DFT results

Compound & Space group & Case & Theory & Remark & Isotropic part of the ²⁹Si hyperfine tensor [MHz] & Anisotropic HF interaction constant b for ²⁹Si (defined by A∥ = a + 2b) [MHz] \\
\hline
quartz (silica) & P3$_{2}$21 & silicon-site aluminum, charge +1, spin 1, about C2 symmetry, nucleus: Si with 4 O at 1.59 to 1.69 Å, 1.69 Å from the atom with the most spin, mean of 2 alike & r2SCAN on HSE06 geometries & HSE06, which gave the structure, may spread the hole too far; the isotropic part lacks core polarization & 13.2 & 0.23 \\